{"formula": "ionizing electron–SiF₂(OH)₂ collision producing SiF₂(OH) + OH⁺ + 2e in the gas phase", "xc": "r²SCAN-D4//ωB97X-D3(BJ)", "remark": "not checked against measurements", "thermochemical threshold Eth(0 K) [eV]": 18.66}
{"formula": "gas-phase ion-pair formation e⁻ + SiI(OMe) → Si(OMe)⁺ + I⁻ + e⁻", "xc": "r²SCAN-D4//ωB97X-D3(BJ)", "remark": "not checked against measurements", "thermochemical threshold Eth(0 K) [eV]": 6.54}
{"formula": "ionizing electron–CH₂OH collision producing CH₂ + OH⁺ + 2e in the gas phase", "case": "parent molecule: hydroxymethyl radical", "xc": "ωB97M-V//ωB97X-D3(BJ)", "remark": "not checked against measurements", "thermochemical threshold Eth(0 K) [eV]": 17.54}
{"formula": "the gas-phase dissociative ionization e⁻ + AlH2(NH2) → AlH2⁺ + NH2 + 2 e⁻", "xc": "B2GP-PLYP-D3(BJ)//ωB97X-D3(BJ)", "remark": "not checked against measurements", "thermochemical threshold Eth(0 K) [eV]": 11.69}